DFT results

Crystal; Space group; Theory; Conduction-band effective mass 9° off the bc-plane normal [m₀]; Electron m* at 9° relative to the c axis [m₀]; Electron mass parallel to the b-axis [m₀]
C6H6AsBrO3; P21/c, #14; r2SCAN+rVV10; 8.2; 9.8; 11